* tetragonal CdBeTe$_{2}$ (space group P4$_{1}$2$_{1}$2, tetragonal): DFT-HSE06 theoretical least direct gap 2.45 eV